| formula | space group | case | theory | max. long-lived d moment (PM state) [Bohr magnetons] | largest instantaneous d-shell magnetic moment [Bohr magnetons] |
|---|---|---|---|---|---|
| MnFe15 | Pm-3m | neutral Fe vacancy (site 2 of 4), 32-atom cell | PBEsol+DMFT | 2.937 | 3.285 |